First-principles data

Within optB88-vdW, costibite CoSbS (Pmn21) (-3% biaxial strain in the (100) plane) is found to have an energy difference ΔE with respect to the unstrained lattice of 24.58 meV atom⁻¹ and an avg. in-plane stress (+ = tension) of -7.885 GPa.
Re2RuPtSi2 (Pmn2_1, orthorhombic) (-0.8% biaxial strain parallel to (010)) was studied in MACE-MPA-0 (machine-learned potential), where its energy difference ΔE with respect to the unstrained lattice equals 1.308 meV atom⁻¹ and its avg. in-plane stress (+ = tension) equals -1.972 GPa.
WMo2Si6 (C222, orthorhombic) (uniaxially strained by -3% along [010]) was studied in PBEsol, where its energy difference ΔE with respect to the unstrained lattice equals 16.64 meV atom⁻¹ and its σ (uniaxial, tension positive) equals -13.80 GPa.
InGaSeTe (R3m, rhombohedral) (+1.2% biaxial strain parallel to (0001)) was studied in PET-OMat-S+D3(BJ) (machine-learned potential), where its energy difference ΔE with respect to the unstrained lattice equals 2.201 meV atom⁻¹ and its avg. in-plane stress (+ = tension) equals 0.960 GPa.
Within PBE+D3(BJ), Mo2Se3Te (P3m1) (-2.25% biaxial strain in the (0001) plane, other dimensions held) is found to have an energy difference ΔE with respect to the unstrained lattice of 14.96 meV atom⁻¹ and an avg. in-plane stress (+ = tension) of -5.229 GPa.
Within PBEsol+D3(BJ), 1T-SnSSe (+2.4% biaxial strain parallel to (0001)) is found to have an energy difference ΔE with respect to the unstrained lattice of 9.497 meV atom⁻¹ and an avg. in-plane stress (+ = tension) of 2.746 GPa.
CdZn5O6 (Cm, monoclinic) (-4.5% (010) biaxial strain, out-of-plane dimension fixed) was studied in CHGNet 0.3.0+D3(BJ) (machine-learned potential), where its energy difference ΔE with respect to the unstrained lattice equals 49.34 meV atom⁻¹ and its avg. in-plane stress (+ = tension) equals -14.71 GPa.
Within GFN1-xTB (tight binding), SiGe (Ama2) (+2% uniaxial strain along [010]) is found to have an energy difference ΔE with respect to the unstrained lattice of 2.274 meV atom⁻¹ and a σ (uniaxial, tension positive) of 1.602 GPa.
W3Al (Immm, orthorhombic) (uniaxially strained by +2.4% along [001]) was studied in EAM (force field), where its energy difference ΔE with respect to the unstrained lattice equals 8.276 meV atom⁻¹ and its σ (uniaxial, tension positive) equals 6.760 GPa.
Within PBE, rutile hafnium dioxide (+1.5% biaxial strain parallel to (001)) is found to have an energy difference ΔE with respect to the unstrained lattice of 6.093 meV atom⁻¹ and an avg. in-plane stress (+ = tension) of 5.100 GPa.
MgZn2O3 (P3m1, trigonal) (+1.5% (10-10) biaxial strain, out-of-plane dimension fixed) was studied in PET-OMat-S (machine-learned potential), where its energy difference ΔE with respect to the unstrained lattice equals 4.592 meV atom⁻¹ and its avg. in-plane stress (+ = tension) equals 3.884 GPa.
GaAlAs2 (P3m1, trigonal) (-2.4% (0001) biaxial strain, out-of-plane dimension fixed) was studied in PBE, where its energy difference ΔE with respect to the unstrained lattice equals 14.96 meV atom⁻¹ and its avg. in-plane stress (+ = tension) equals -4.391 GPa.
Within PBE, a 2D slab of ScInNb2S4Se4 (ε_biax = +2% in plane) is found to have an energy difference ΔE with respect to the unstrained lattice of 4.140 meV atom⁻¹ and a mean in-plane 2D stress (positive = tensile) of 0.959 N/m.
Ba6SiGeO10 (I-42m) (-0.5% biaxial strain in the (110) plane) was studied in r2SCAN, where its energy difference ΔE with respect to the unstrained lattice equals 0.497 meV atom⁻¹ and its avg. in-plane stress (+ = tension) equals -0.732 GPa.
Within PET-OMat-S (machine-learned potential), W2MoO9 (P-3m1) (+1% biaxial strain in the (0001) plane) is found to have an energy difference ΔE with respect to the unstrained lattice of 2.611 meV atom⁻¹ and an avg. in-plane stress (+ = tension) of 2.973 GPa.
Within GFN1-xTB (tight binding), InGaN2 (P-4m2) (+3% uniaxial strain along [110], other dimensions held) is found to have an energy difference ΔE with respect to the unstrained lattice of 5.140 meV atom⁻¹ and a σ (uniaxial, tension positive) of 3.646 GPa.
ScGa3O6 (R3, rhombohedral) ([11-20] axis strained by +2.25%, remaining dimensions unchanged) was studied in MACE-MPA-0 (machine-learned potential), where its energy difference ΔE with respect to the unstrained lattice equals 5.084 meV atom⁻¹ and its σ (uniaxial, tension positive) equals 6.771 GPa.
PbSe (lead(II) selenide) (Cmcm, orthorhombic) (uniaxially strained by -1.2% along [100]) was studied in rev-vdW-DF2, where its energy difference ΔE with respect to the unstrained lattice equals 0.662 meV atom⁻¹ and its σ (uniaxial, tension positive) equals -0.594 GPa.
Pb2SnSeTe2 (Imm2) (-0.8% biaxial strain in the (010) plane) was studied in PBEsol, where its energy difference ΔE with respect to the unstrained lattice equals 1.755 meV atom⁻¹ and its avg. in-plane stress (+ = tension) equals -1.142 GPa.
Within LDA, WMoO4 (P-6m2, hexagonal) (uniaxially strained by -0.5% along [1-100]) is found to have an energy difference ΔE with respect to the unstrained lattice of 0.399 meV atom⁻¹ and a σ (uniaxial, tension positive) of -2.417 GPa.
Ga2AlPAs2 (P3m1, trigonal) (-0.5% biaxial strain parallel to (0001)) was studied in MACE-MPA-0 (machine-learned potential), where its energy difference ΔE with respect to the unstrained lattice equals 0.580 meV atom⁻¹ and its avg. in-plane stress (+ = tension) equals -0.828 GPa.
Within GFN1-xTB (tight binding), Ge3Si7 (Cm, monoclinic) ([010] axis strained by -2.4%, remaining dimensions unchanged) is found to have an energy difference ΔE with respect to the unstrained lattice of 6.289 meV atom⁻¹ and a σ (uniaxial, tension positive) of -3.786 GPa.
Zr2OsCu (P4/mmm, tetragonal) (uniaxially strained by -0.8% along [110]) was studied in PBE, where its energy difference ΔE with respect to the unstrained lattice equals 0.593 meV atom⁻¹ and its σ (uniaxial, tension positive) equals -1.284 GPa.
GaAl5P2Sb4 (Cm) (+3% uniaxial strain along [010]) was studied in PET-OMat-S (machine-learned potential), where its energy difference ΔE with respect to the unstrained lattice equals 5.941 meV atom⁻¹ and its σ (uniaxial, tension positive) equals 2.345 GPa.
A 2D slab of ZrTiSnSe6 (ε_biax = +1.2% in plane) was studied in r2SCAN, where its energy difference ΔE with respect to the unstrained lattice equals 2.908 meV atom⁻¹ and its mean in-plane 2D stress (positive = tensile) equals 0.932 N/m.
PbSn4S5 (I4/mmm) (+1.6% biaxial strain in the (001) plane, other dimensions held) was studied in WC, where its energy difference ΔE with respect to the unstrained lattice equals 6.372 meV atom⁻¹ and its avg. in-plane stress (+ = tension) equals 2.464 GPa.
Within PBEsol, Ga3NO3 (P6_3/m, hexagonal) (+1.2% biaxial strain parallel to (10-10)) is found to have an energy difference ΔE with respect to the unstrained lattice of 2.296 meV atom⁻¹ and an avg. in-plane stress (+ = tension) of 2.469 GPa.
ScTaO4 (Pnc2) (+1.6% uniaxial strain along [001]) was studied in PBEsol, where its energy difference ΔE with respect to the unstrained lattice equals 1.551 meV atom⁻¹ and its σ (uniaxial, tension positive) equals 2.732 GPa.
LaAu (Cmcm) (-1% biaxial strain in the (001) plane) was studied in PET-OMat-S (machine-learned potential), where its energy difference ΔE with respect to the unstrained lattice equals 1.558 meV atom⁻¹ and its avg. in-plane stress (+ = tension) equals -0.899 GPa.
Within PET-MAD-S 1.6+D3(BJ) (machine-learned potential), In2GaAl2P5 (R3m) (+1% biaxial strain in the (10-10) plane, other dimensions held) is found to have an energy difference ΔE with respect to the unstrained lattice of 2.532 meV atom⁻¹ and an avg. in-plane stress (+ = tension) of 1.764 GPa.
KLaSn2O6 (P4/mmm, tetragonal) (+0.8% biaxial strain parallel to (001)) was studied in MACE-MPA-0 (machine-learned potential), where its energy difference ΔE with respect to the unstrained lattice equals 1.533 meV atom⁻¹ and its avg. in-plane stress (+ = tension) equals 2.193 GPa.
Within WC, baddeleyite-type titania (P2_1/c, monoclinic) (+1% biaxial strain parallel to (100)) (remark: doubtful: it includes the strain energy of another functional's geometry) is found to have an energy difference ΔE with respect to the unstrained lattice of 2.004 meV atom⁻¹.